Within r2SCAN, Sn5S6 (space group C2/m) is found to have a formation energy per atom of -0.45 eV per atom.
InRh4Se8 (space group F-43m, #216) was studied in PET-OMAD-S (machine-learned potential), where its formation energy per atom equals -0.43 eV per atom.
Within r2SCAN, B8Cr7Mo8Ni (space group Cm, #8) is found to have a formation energy per atom of -0.22 eV per atom.
Within PBEsol, F6SrZn2 (space group C2/m, #12) is found to have a formation energy per atom of -2.83 eV per atom.
NbO5V (space group P-1, #2) was studied in LDA (remark: doubtful: it includes the strain energy of another functional's geometry), where its formation energy per atom equals -2.79 eV per atom.
Within HSE06, Al2GaPSb2 (space group Cm, #8) is found to have a formation energy per atom of -0.37 eV per atom.
Within PET-OMat-S (machine-learned potential), As2NbTe2V (space group C2/c, #15) is found to have a formation energy per atom of -0.39 eV per atom.
Fe6MgP4 (space group P-6m2, #187) was studied in HSE06, where its formation energy per atom equals 0.08 eV per atom.
HfPo (space group P63/mmc, #194) was studied in MS-PBEl (remark: doubtful: it includes the strain energy of another functional's geometry), where its formation energy per atom equals -0.17 eV per atom.
CdHg2Se3 (space group Cmc21, #36) was studied in mBEEF, where its formation energy per atom equals -0.36 eV per atom.
Within HSE06, IrN2Sr2 (space group I4/mmm, #139) (remark: doubtful: it includes the strain energy of another functional's geometry) is found to have a formation energy per atom of -0.51 eV per atom.
A sheet of ordered HfS0.5Te1.5 (space group C2/m, #12) (1L) was studied in r²SCAN+SOC (remark: doubtful: it includes the strain energy of another functional's geometry), where its formation energy per atom equals -1.17 eV per atom.